DFT results

formula, space group, method, result
BaAgNbSe4, "P21/m, no. 11", hybrid DFT (HSE06), calculated direct gap Eg^dir 2.18 eV; calculated band-gap energy (incl. SOC) 2.09 eV
CuScW2O8, "C2/c, no. 15", DFT (r2SCAN), calculated direct gap Eg^dir 1.09 eV; calculated band-gap energy (incl. SOC) 0.93 eV
SrEuH2Cl2, "P4mm, no. 99", hybrid DFT (HSE06), calculated direct gap Eg^dir 2.71 eV
K2N2Se, "C2/c, no. 15", r2SCAN+rVV10, calculated direct gap Eg^dir 2.06 eV
Sr3Ce2PuN6, "C2/m, no. 12", hybrid DFT (HSE06), calculated direct gap Eg^dir 1.45 eV
In2UCl6, P21/c, r2SCAN+U, calculated direct gap Eg^dir 1.90 eV; calculated band-gap energy (incl. SOC) 1.63 eV
Y2CS, "P63/mmc, no. 194", hybrid DFT (HSE06), calculated direct gap Eg^dir 0.98 eV; calculated band-gap energy (incl. SOC) 0.65 eV
Fe2V2O7, "C2/m, no. 12", hybrid DFT (HSE06), calculated direct gap Eg^dir 1.38 eV